First-principles data

EAM (force field) gives PdFe (space group R-3m) (remark: not the ground state) a mean atomic volume of 13.4 Å³/atom.